TiTaFeRh (space group F-43m) by BLYP (remark: doubtful: it includes the strain energy of another functional's geometry) -> formation enthalpy -0.4 eV per atom